Q: What does rev-vdW-DF2 give for MoOBr₂* on Mo₃Si(110) (Si-terminated) with 11.8 O per nm² pre-adsorbed (periodic surface cell of 1.35 square nanometres) (remark: the surface itself rearranges; the layer rearranges into a higher form than its reference, and a lower one may exist; the layer has a lower arrangement that the search missed)?
A: The Bader net charge Q_ads is -1.22 e, the ΔWF on adsorption is 0.05 eV and the wavenumber of the stiffest harmonic adsorbate mode is 721 1/cm.

Q: What does DD-PBE0 give for missing oxygen atom in amorphous In-W oxide with an In-to-W atomic ratio of 14:1 (per-site values, averaged) (remark: a learned potential made the glass; leaves out levels buried in the valence band, so may be too shallow; some of its traps are shallow in r2SCAN, and may ionise in a larger cell)?
A: The occupied defect-state KS energy minus CBM energy, charge 0 is -1.44 eV.

Task: estimate the DD-PBE0 on HSE06 geometries result for a Li-on-Ga substitution paired with a H interstitial (Li_Ga–Hᵢ) in beta-Ga₂O₃ (C2/m, No. 12) (charge +1, spin 1, on the Ga site with 4 O at a mean 1.84 Å, about Cs symmetry, nucleus: Ga with 4 O at 1.82 to 1.85 Å, 3.25 Å from the atom with the most spin).
Answer: ⁶⁹Ga quadrupolar coupling constant CQ -18.6 MHz and atomic spin population (Voronoi partitioning) -0.004 electrons

Task: estimate the PBEsol (partly with r2SCAN force constants) + T-matrix and Boltzmann transport result for a P-on-O substitution (P_O) in monoclinic HfO₂ (threefold-coordinated O site, -1 charge state, off-center P, free-carrier scattering neglected, defect concentration 1×10²⁰ cm⁻³, directionally averaged) (remark: the same calculation in r2SCAN missed its lab check on dopants that give free carriers; the host's anharmonic force constants fit less well than usual).
Answer: κ_lat at 300 K with the defects modeled as pure mass disorder 13.0 W/m·K

Q: What does HISS give for O-site C near the a-Al₂O₃/a-InGaZn₄O₇ interface (6.6 Å into the a-InGaZn₄O₇ from interface 1) (remark: one site in one model; one charge is only metastable; the glass itself may hold the carrier; includes a wider rearrangement of the stack; the same calculation in HSE06 missed its lab check)?
A: The Et − Ev (+2/+1), a-InGaZn₄O₇ is 4.26 eV.

Q: What does r2SCAN ΔSCF give for a La-on-Zr substitution paired with a N-on-O substitution (La_Zr–N_O) in ordered Hf₀.₅Zr₀.₅O₂ (Pc, No. 7) (polar orthorhombic phase, Hf and Zr in alternate (001) planes, charge 0, on the O site with 2 Zr at 2.04 to 2.16 Å and 1 Hf at 2.13 Å, atom: N with 1 O at 1.54 Å, 2 Zr at 2.12 to 2.82 Å, 1 Hf at 2.14 Å and 1 La at 2.44 Å, part of the defect) (remark: such values missed their lab check)?
A: The N 1s BE shift referenced to the nitrogen-on-oxygen defect with charge -1 is 2.73 eV, the initial-state term of ΔEB(N 1s) (reference: N on the O site, defect charge -1) is 2.46 eV and the final-state contribution to the N 1s core-level shift relative to N on the O site in charge state -1 is 0.27 eV.

Q: What does PBEsol on HSE06 geometries give for an In-on-Ga substitution paired with a Mg-on-Ga substitution (In_Ga–Mg_Ga) in wurtzite GaN (charge 0, spin 1/2, about C1 symmetry, nucleus: Ga with 4 N at 1.91 to 1.96 Å, 1.91 Å from the atom with the most spin, the 3rd highest in isotropic coupling's size of 3 such) (remark: may not be the lowest state of this charge; the cell is far too small for this state; not a gapped ground state in this method; sensitive to the k-mesh; the isotropic part lacks core polarization)?
A: The Fermi contact term for ⁶⁹Ga is -17.8 MHz and the b(⁶⁹Ga) (axial hf term, A∥ = a + 2b) is -0.50 MHz.

Task: estimate the HSE06 result for a Cl-on-C substitution paired with a vanadium-on-Si substitution in 4H-SiC (4H polytype, charge 0, spin 1, on the quasi-cubic site of C and the quasi-cubic site of Si, about Cs symmetry, nucleus: C with 3 Si at 1.84 Å and 1 V at 1.98 Å, 1.98 Å from the atom with the most spin, mean of 3 alike).
Answer: smallest-magnitude principal value of the ¹³C hyperfine tensor -7.76 MHz, middle principal component of the carbon-13 HFC tensor (ordered by magnitude) -11.7 MHz, largest-magnitude principal component of the carbon-13 HFC tensor -13.0 MHz and core polarisation term of the ¹³C isotropic HFCC 1.39 MHz

Task: estimate the r2SCAN result for a N-on-O substitution paired with a Zr-on-La substitution (N_O–Zr_La) in hexagonal La₂O₃ (P3̄m1, No. 164) (charge 0, on the O site with 4 La at 2.37 to 2.45 Å, atom: O with 1 Zr at 2.05 Å and 3 La at 2.46 to 2.61 Å, 2.0 Å from the defect).
Answer: ground-state Bader charge of O -1.37 e and defect-induced change in the Bader charge on oxygen -0.01 e

Q: What does r2SCAN ΔSCF on r2SCAN+rVV10 geometries give for an F atom (in C5HF6O2; bonded to C; one of 5 alike) of reacted hexafluoroacetylacetone (enol) (split into C5HF6O2 (on Y) and H (on O)) on adsorbate-free Y₂O₃(111) in the bixbyite structure (adsorbed at a surface density of 0.52 × 10¹⁴ per cm²) (remark: its lab check passed, but had no case like this; other products may be lower)?
A: The F 1s binding energy (referenced to the vacuum level of the adsorbate-free surface, calibrated to one measured line) is 694.15 eV.

Task: estimate the r2SCAN result for P on the In site paired with a Sn-on-In substitution (P_In–Sn_In) in zinc-blende InP (F4̄3m, No. 216) (net charge +1 e) (remark: such values missed their lab check, which had only other elements; one k-point can split like atoms by about 0.3 eV).
Answer: initial-state chemical shift of the P 2p binding energy with respect to the defect-free host, averaged over 2 atoms located 4.0 Å from the center of the defect 0.53 eV, initial-state chemical shift of the In 3d binding energy with respect to the defect-free host, averaged over 2 atoms located 4.7 Å from the center of the defect 0.16 eV, initial-state In 3d core-level binding energy shift relative to the pristine crystal for an atom 5.2 Å from the defect center 0.16 eV, initial-state P 2p core-level binding energy shift relative to the pristine crystal for an atom 5.3 Å from the defect center 0.12 eV, initial-state P 2p core-level binding energy shift relative to the pristine crystal for an atom 5.5 Å from the defect center 0.48 eV and initial-state chemical shift of the P 2p binding energy with respect to the defect-free host, averaged over 2 atoms located 5.8 Å from the center of the defect 0.12 eV

Task: estimate the RPBE//rev-vdW-DF2 result for the NiSi(010) surface step SiI₃(ad) → SiI₂(ad) + I(ad) (Ni/Si-terminated, cell edges b < a < c) (remark: not checked against measurements; an adsorbate has partly split).
Answer: reaction energy relative to isolated adsorbed species, without coadsorbate interactions -0.95 eV